{"formula": "adsorbed Al(C₂H₅)₃ on Al-terminated Al₃Ta(110) carrying 5.0 pre-adsorbed I per nm²", "case": "slab area 1.4 × 10⁻¹⁴ cm² per cell", "xc": "rev-vdW-DF2", "remark": "a rough estimate, and no saddle", "E_pen through the adlayer (relative to the gas phase) [eV]": 0.16}
{"formula": "Al(CH₃)₂Cl adsorbed on the CH₃-precovered Al-terminated RuAl(100) surface (6.5 CH₃/nm²)", "case": "slab area 1.07 × 10⁻¹⁴ cm² per cell", "xc": "optB88-vdW//rev-vdW-DF2", "remark": "a rough estimate, and no saddle", "E_pen through the adlayer (relative to the gas phase) [eV]": 0.20}